Calculated properties

Within HSE06, Cl on O's site next to Nb on Zr's site in monoclinic ZrO2 [P21/c] (charge 0, spin 1, on the O site with 3 Zr at a mean 2.09 Å, about C1 symmetry, nucleus: O with 2 Zr at 2.04 to 2.08 Å and 1 Nb at 2.16 Å, 2.16 Å from the atom with the most spin) is found to have a net p spin on the atom (in its PAW sphere) of 0.008 electrons.
Within HSE06, substitutional Co on the Y site (CoY) in C-type Y₂O₃ (charge -2, spin 1, on the Y site with 6 O at a mean 2.28 Å, about C1 symmetry, nucleus: O with 3 Y at 2.16 to 2.23 Å, 2.86 Å from the atom with the most spin) is found to have a net p spin on the atom (in its PAW sphere) of 0.012 electrons.
Within HSE06, Re on Ga's site in beta-Ga2O3 [C2/m] (charge +2, spin 1, on the Ga site with 6 O at a mean 2.00 Å, about C1 symmetry, nucleus: O with 2 Ga at 1.87 to 2.01 Å and 1 Re at 1.98 Å, 1.98 Å from the atom with the most spin) is found to have a net p spin on the atom (in its PAW sphere) of 0.077 electrons.
Substitutional Sn on the Hf site neighboring substitutional Lu on the Hf site (SnHf–LuHf) in m-HfO₂ (charge +1, spin 1, about C1 symmetry, nucleus: O with 3 Hf at 2.14 to 2.21 Å and 1 O at 2.26 Å, 4.52 Å from the atom with the most spin) was studied in HSE06, where its net p spin on the atom (in its PAW sphere) equals 0.507 electrons.
Substitutional Zn on the Al site neighboring substitutional Be on the Al site (ZnAl–BeAl) in AlN (charge +1, spin 3/2, about Cs symmetry, nucleus: N with 1 Be at 1.77 Å, 2 Al at 1.92 Å and 1 Zn at 2.17 Å, 3.11 Å from the atom with the most spin) was studied in HSE06 (remark: a lower, rearranged state exists; a state with opposed spins is lower; the ground state is unsure), where its net p spin on the atom (in its PAW sphere) equals 0.427 electrons.
Within HSE06, Al on B's site next to Si on B's site in h-BN [P63/mmc] (at the measured lattice, charge 0, spin 1/2, about C1 symmetry, nucleus: N with 1 B at 1.41 Å, 1 Si at 1.68 Å and 1 Al at 1.75 Å, 1.68 Å from the atom with the most spin) is found to have a net p spin on the atom (in its PAW sphere) of 0.061 electrons.
Substitutional Pt on the Al site (PtAl) in α-Al₂O₃ (charge +2, spin 1/2, about C1 symmetry, nucleus: O with 4 Al at 1.85 to 2.00 Å, 3.49 Å from the atom with the most spin) was studied in HSE06, where its net p spin on the atom (in its PAW sphere) equals 0.027 electrons.
Within HSE06, substitutional Mn on the Ti site (MnTi) in tetragonal SrTiO₃ [No. 140] (charge 0, spin 3/2, about C1 symmetry, nucleus: O with 1 Ti at 1.91 Å, 1 Mn at 1.96 Å and 3 Sr at 2.68 to 2.77 Å, 1.96 Å from the atom with the most spin) (remark: some of the distortion may be the host's own; its structure isn't quite that of the measured centre) is found to have a net p spin on the atom (in its PAW sphere) of -0.006 electrons.